{"compound": "Fe11Si5", "space_group": "Pm-3m", "system": "Ag substituting for Si (site 1 of 3), 1 in 10", "method": "GGA-PBEsol", "substitution energy [eV]": 3.45}
{"compound": "orthorhombic CaCd3O2S2", "space_group": "#25", "method": "HSE06", "volume [Å³ per atom]": 17.9}